Simulation summary

Within r²SCAN, an O vacancy with added N near the interface of amorphous Al2O3 on bixbyite In2O3(001) (2.4 Å into the bixbyite In2O3 from interface 1) (remark: one site in one model; a metastable level in HSE06; the same calculation in HSE06 missed its lab check) is found to have a +3/+2 ionization level above the VBM of bixbyite In2O3 of 0.84 eV, a +2/+1 ionization level above the VBM of bixbyite In2O3 of 0.93 eV and a +1/0 ionization level above the VBM of bixbyite In2O3 of 0.42 eV.